1. Sr2CuO3 in Immm, +1.5% uniaxial strain along [010]: PBEsol+U density of states within about 0.2 eV of the Fermi level 0.119 states/eV per atom
2. monoclinic KNaH4N2 in Pm, monoclinic: HSE06@PBE calculated band gap 3.18 eV
3. Ti3Zr2N5 in R-3m: WC (remark: doubtful: it includes the strain energy of another functional's geometry) energy of formation -2.11 eV per atom
4. hexagonal vanadium nitride (VN) in P63mc, hexagonal, +1.5% biaxial strain in the (0001) plane, other dimensions held: optB88-vdW density of states at the Fermi level 0.545 states/eV per atom, mean Fermi velocity 2.130 10⁵ m/s, energy relative to the unstrained cell 6.107 meV/atom, mean in-plane stress, positive in tension 6.256 GPa
5. trigonal ScGaAl2O6 in P-3m1, trigonal: MACE-MPA-0 (machine-learned potential) energy of formation -2.97 eV per atom
6. trigonal La2YLuO6 in P3m1, trigonal, -1% biaxial strain in the (0001) plane: GGA-PBE mean electron mass 1.63 electron masses
7. SnZnO2 in P4mm, at 4.5 GPa: rVV10 mean electron mass 0.48 electron masses
8. monoclinic V3Sn2O9 in Cc, monoclinic: PBE+U volume 14.8 Å³ per atom